Simulation summary

Crystal & Case & Theory & Remark & Result \\
\hline
the aqueous cleavage of the Si-Ge bond of SiH2F-GeH3 (a cluster model of SiGe) by HF2⁻ & 3 further explicit waters, etchant at 1 mol/L, associative path & DLPNO-CCSD(T)/CBS//B3LYP-D4 plus ωB97M-V/SMD solvation & this method missed its lab check; ωB97M-V's barriers for Ge and SiGe are far above those from measured etch rates & effective activation Gibbs energy at 25 °C (maximum rise above the lowest preceding minimum, reactants included) 48.3 kJ mol⁻¹; log10 of the per-bond transition state theory rate in s⁻¹ at 25 °C in 1 M etchant 4.3 \\
aqueous cleavage of the Si-Si bond of SiH(OSiH3)(SiH3)-SiH3 (a cluster model of silicon's native oxide) by F⁻ & microsolvated by 3 extra waters, 1 mol/L etchant, associative route & LC-ωPBE-D3(BJ)/SMD//B3LYP-D4 & this method missed its lab check; B3LYP-D4 and ωB97M-V disagree, so the saddle may be misplaced & effective activation Gibbs energy at 25 °C (maximum rise above the lowest preceding minimum, reactants included) 87.9 kJ mol⁻¹; log10 of the per-bond transition state theory rate in s⁻¹ at 25 °C in 1 M etchant -2.6 \\
the aqueous cleavage of the Ge-H bond of Ge(GeH3)2F-H (a cluster model of germanium) by HF & 3 further explicit waters, etchant at 1 mol/L, an alternative to the lowest path found, direct path with no adduct & ωB97M-V/C-PCM//B3LYP-D4 & this method missed its lab check; ωB97M-V's barriers for Ge and SiGe are far above those from measured etch rates & effective activation Gibbs energy at 25 °C (maximum rise above the lowest preceding minimum, reactants included) 145.5 kJ mol⁻¹ \\
water attack on Si(CH$_{3}$)$_{3}$-OSi(CH$_{3}$)$_{3}$ with Si–O bond rupture under aqueous conditions & direct reaction in pure water with 3 more waters included explicitly, no intermediate adduct & ωB97M-V/C-PCM//B3LYP-D4 & this method missed its lab check & effective activation Gibbs energy at 25 °C (maximum rise above the lowest preceding minimum, reactants included) 175.7 kJ mol⁻¹; log10(k$_{Eyring}$/s⁻¹) per bond at 25 °C in pure water -18.0 \\
the aqueous cleavage of the Si-Si bond of SiF-Si across the dimer of a nine-atom cage cut from Si(100) and capped with H (a cluster model of silicon) by F⁻ & 3 further explicit waters, etchant at 1 mol/L, an alternative to the lowest path found, associative path & PBE0-D3(BJ)/SMD//B3LYP-D4 & this method missed its lab check; rough, as a constrained structure stands in for a saddle & effective activation Gibbs energy at 25 °C (maximum rise above the lowest preceding minimum, reactants included) 53.9 kJ mol⁻¹ \\
H$_{3}$PO$_{4}$-assisted SiF$_{3}$-NH$_{2}$ + H2O reaction (aqueous Si–N cleavage, silicon nitride cluster model) & microsolvated by 3 extra waters, 1 mol/L etchant, associative route & ωB97M-V/C-PCM//B3LYP-D4 & this method missed its lab check; ωB97M-V's Si-N barriers are far below those from measured etch rates & ΔG‡(25 °C, largest rise from reactants or any earlier minimum, incl. off-path) 64.3 kJ mol⁻¹; log10 of the per-bond transition state theory rate in s⁻¹ at 25 °C in 1 M etchant 1.5 \\
Si–O bond cleavage in SiH(OH)$_{2}$–OSiH$_{3}$ (hydrogen silsesquioxane cluster model) by HF with H$_{3}$O⁺ in aqueous solution & extra explicit H2O: 3, etchant: 1 mol/L, preassociated, mechanism: associative, path: alternative to lowest found & DLPNO-CCSD(T)/CBS//B3LYP-D4 plus ωB97M-V/SMD solvation & this method missed its lab check & effective activation Gibbs energy at 25 °C (maximum rise above the lowest preceding minimum, reactants included) 71.4 kJ mol⁻¹ \\
aqueous cleavage of the Si-C bond of Si(OH)3-CH2Cl (a cluster model of a low-k film, as made or after a plasma) by F⁻ & microsolvated by 3 extra waters, 1 mol/L etchant, associative route & LC-ωPBE-D3(BJ)/SMD//B3LYP-D4 & this method missed its lab check & effective activation Gibbs energy at 25 °C (maximum rise above the lowest preceding minimum, reactants included) 146.5 kJ mol⁻¹; log10 of the per-bond transition state theory rate in s⁻¹ at 25 °C in 1 M etchant -12.9 \\
wet-etch reaction in which liquid water breaks the Si-Si bond of silicon modeled as a Si(OH)F$_{2}$-SiH$_{3}$ cluster & model with 3 extra explicit waters, reacting associatively in pure water & LC-ωPBE-D3(BJ)/SMD//B3LYP-D4 & this method missed its lab check & effective activation Gibbs energy at 25 °C (maximum rise above the lowest preceding minimum, reactants included) 109.0 kJ mol⁻¹; log10(k$_{Eyring}$/s⁻¹) per bond at 25 °C in pure water -6.3 \\
aqueous cleavage of the Ge-Ge bond of Ge(OH)2-Ge on an edge of a ten-atom cage cut from germanium and capped with H, as on a (100) face (a cluster model of germanium) by HF & microsolvated by 3 extra waters, 1 mol/L etchant, associative route & ωB97M-V/C-PCM//B3LYP-D4 & this method missed its lab check; ωB97M-V's barriers for Ge and SiGe are far above those from measured etch rates & effective activation Gibbs energy at 25 °C (maximum rise above the lowest preceding minimum, reactants included) 127.9 kJ mol⁻¹; log10 of the per-bond transition state theory rate in s⁻¹ at 25 °C in 1 M etchant -9.6 \\
aqueous wet-etch step in which water, with help from H$_{3}$PO$_{4}$, breaks the Si-O bond of the low-k OSG model Si(CH$_{3}$)$_{2}$(OH)-OSi(OH)$_{3}$ & microsolvated by 3 extra waters, 1 mol/L etchant, associative route & PBE0-D3(BJ)/SMD//B3LYP-D4 & this method missed its lab check & effective activation Gibbs energy at 25 °C (maximum rise above the lowest preceding minimum, reactants included) 103.4 kJ mol⁻¹; log10 of the per-bond transition state theory rate in s⁻¹ at 25 °C in 1 M etchant -5.3 \\
rupture of the Si–N linkage of the Si(OH)$_{2}$-NH moiety in a ring-shaped silicon nitride model cluster, Si(OH)$_{2}$NH(SiH$_{2}$NH)$_{2}$, by the HF$_{2}$⁻ ion in water & microsolvated by 3 extra waters, 1 mol/L etchant, associative route & LC-ωPBE-D3(BJ)/SMD//B3LYP-D4 & this method missed its lab check; ωB97M-V's Si-N barriers are far below those from measured etch rates & effective activation Gibbs energy at 25 °C (maximum rise above the lowest preceding minimum, reactants included) 63.5 kJ mol⁻¹; log10 of the per-bond transition state theory rate in s⁻¹ at 25 °C in 1 M etchant 1.7 \\
aqueous-phase H$_{3}$O⁺-mediated hydrolysis of the Si–N linkage in hydrogen-rich nitride or polysilazane modeled as the SiH(NH$_{2}$)$_{2}$-NHSiH$_{3}$ cluster & microsolvated by 3 extra waters, 1 mol/L etchant, associative route & r2SCAN-D4/SMD//B3LYP-D4 & this method missed its lab check; probably overstates the barrier, as another protonated group would leave first; another path, with a much lower barrier, may be taken instead; ωB97M-V's Si-N barriers are far below those from measured etch rates & effective activation Gibbs energy at 25 °C (maximum rise above the lowest preceding minimum, reactants included) 45.2 kJ mol⁻¹; log10 of the per-bond transition state theory rate in s⁻¹ at 25 °C in 1 M etchant 4.9 \\
neutral aqueous hydrolysis of In(OH)$_{2}$(H$_{2}$O)–NHIn(OH)$_{2}$(H$_{2}$O) (a cluster mimicking InN) at the In–N bond & hydrolysis in pure H₂O, 3 explicit waters in addition to the reactants & r2SCAN-D4/SMD//B3LYP-D4 & this method missed its lab check; the metal has fewer neighbors than in many solids, so may react far more easily than its film; the metal may hold too few waters; ωB97M-V's barriers on metals are below measured ones; forms with a further bridge, which can be much lower, were left out & effective activation Gibbs energy at 25 °C (maximum rise above the lowest preceding minimum, reactants included) 59.7 kJ mol⁻¹; log10(k$_{Eyring}$/s⁻¹) per bond at 25 °C in pure water 2.3 \\
aqueous cleavage of the Si-Sb bond of SiH2(OH)-SbH2 (a cluster model of antimony-doped silicon) by HF & microsolvated by 3 extra waters, 1 mol/L etchant, associative route & ωB97M-V/SMD//B3LYP-D4 & this method missed its lab check & effective activation Gibbs energy at 25 °C (maximum rise above the lowest preceding minimum, reactants included) 55.8 kJ mol⁻¹; log10 of the per-bond transition state theory rate in s⁻¹ at 25 °C in 1 M etchant 3.0; per-bond log_10(k$_{TST}$/L mol⁻¹ s⁻¹) at 25 °C in the dilute limit 3.0 \\
cleavage of the Si–O bond in Si(CH$_{3}$)$_{2}$F-OSiH$_{3}$, a molecular model of low-k organosilicate glass, by aqueous HF & microsolvated by 3 extra waters, 1 mol/L etchant, associative route & r2SCAN-D4/SMD//B3LYP-D4 & this method missed its lab check & effective activation Gibbs energy at 25 °C (maximum rise above the lowest preceding minimum, reactants included) 64.7 kJ mol⁻¹; log10 of the per-bond transition state theory rate in s⁻¹ at 25 °C in 1 M etchant 1.5 \\